## NH₂* decomposition into NH* and H* on molybdenum (321) precovered with 14.4 NH nm⁻², periodic surface cell of 1.11 square nanometres
rev-vdW-DF2 results
remark: the barrier may be too high, as the path starts above the reactants' lowest state; the layer rearranges into a higher form than its reference, and a lower one may exist; the search may have missed a lower arrangement of the layer
N–H distance in the transition state, breaking bond: 1.24 angstrom
TS imaginary mode frequency with a frozen slab (absolute value): 961 1/cm
transition-state net Bader charge of the adsorbate: -0.68 e
ΔE_ZPE‡ for the forward reaction: -0.16 eV

## NH₃* → NH₂* + H* on Ru(0001) at a MeCp precoverage of 1.9 nm⁻², periodic surface cell of 1.59 square nanometres
rev-vdW-DF2 results
N–H distance in the transition state, breaking bond: 1.54 angstrom
TS imaginary mode frequency with a frozen slab (absolute value): 1159 1/cm
transition-state net Bader charge of the adsorbate: -0.29 e
ΔE_ZPE‡ for the forward reaction: -0.25 eV